DFT results

When the W monomer on monolayer MoS₂ (adsorption only, no surface reaction) is calculated with PBEsol (remark: the same calculation in r2SCAN+rVV10 missed its lab check; rests on an intact structure that is metastable against reacting with the surface), the −E_ads, relative to the free atom (positive for stable adsorption) is 2.55 eV.
When a single Pt adatom on bare Si(100), with buckled dimers (p(2×2)) (including any reaction with the surface) is calculated with HSE06+D3(BJ)//r2SCAN+rVV10 (remark: the same calculation in r2SCAN+rVV10 missed its lab check; an atom lies within the surface; it reacts with the surface, and a lower structure may well be missing; the program warned about an electronic state), the −E_ads, relative to the free atom (positive for stable adsorption) is 5.19 eV.